At the DFT-PBEsol level, ordered GaAl0.5In0.5O3 (R3) shows a theoretical largest energy gap near the Fermi level of 2.637 eV and a theoretical energy gap between occupied and unoccupied states of 2.637 eV.
According to revPBE+D3(BJ), neutral Mg_Zn in ordered Mg0.5Zn0.5O (P3m1) (vs. pure elements, 36 atoms/cell) (remark: doubtful: it includes the strain energy of another functional's geometry) has an energy of formation of -2.6 eV.
At the DFT-PBE level, a neutral W-on-S antisite in a sheet of WS2 (36-atom cell, W-rich) shows an energy of formation of 5.5 eV.
At the PBE+D3 level, neutral Te_In in HgInAlTe4 (I-4) (vs. pure elements, 35 atoms/cell) (remark: doubtful: it includes the strain energy of another functional's geometry) shows an energy of formation of 2.3 eV.
According to DFT-PBE, a neutral N vacancy (site 4 of 8) in GeSi2N4 (Pm) (28-atom cell) has a mean outward relaxation of the nearest neighbours around the defect of -0.065 Å and a displacement d_max of the most displaced host atom of 0.220 Å.
At the DFT-PBE level, a (010) slab of Lu3Pt2NiBi3 (Imm2) (20.6-Å-thick slab) (remark: doubtful: it includes the strain energy of another functional's geometry) shows a specific surface energy of 1.0 J m-2.
At the DFT (r2SCAN) level, GaAlInP2As (Cm) shows a theoretical band gap Eg of 1.4 eV.
According to PW91, the (110) surface of fluorite-type CoSi2 (Fm-3m) (11.3 Å film) (remark: doubtful: it includes the strain energy of another functional's geometry) has a specific surface energy of 1.6 J m-2.
According to r²SCAN+rVV10, a neutral S interstitial in Ti3SnS8 (P-3m1) (36-atom cell) (remark: doubtful: the average over energy may be far from the value at the Fermi level itself, and can even change the other way) has a density of states N(E) averaged over approximately EF ± 0.4 eV of 0.085 states/eV per atom.
At the PET-OMAD-S (machine-learned potential) level, ordered Cd0.6Hg0.2Zn0.2Te (R3m) (remark: without LO-TO splitting) shows a top zone-centre optical mode of 182 cm^-1.
According to PBE0@PBE, NaLiTaNbO6 (R3) has a theoretical band gap Eg of 6.9 eV.
According to DFT (r2SCAN), Ga_Si (site 2 of 3) in WSiC2 (P3m1) (on 1 of 12 sublattice sites) has a substitutional energy of 1.0 eV.
According to DFT (LDA), neutral P_Ru in ScRuP (P-62m) (supercell size: 27 atoms) has a density of states N(E) averaged over approximately EF ± 0.4 eV of 0.388 states/eV per atom.
At the DFT (LDA) level, CrSi (P63/mmc) shows a total magnetic moment per atom of 0.8 μB per atom.
According to DFT-PBE, LiSr3SbO6 (R-3c) has an a-axis length of 9.879 Å and a c of 11.32 Å.
At the DFT-PBEsol level, neutral Ag_Ge in HfAgGe (I4/mmm) (supercell size: 30 atoms) shows a mean outward relaxation of the nearest neighbours around the defect of 0.052 Å and a displacement d_max of the most displaced host atom of 0.083 Å.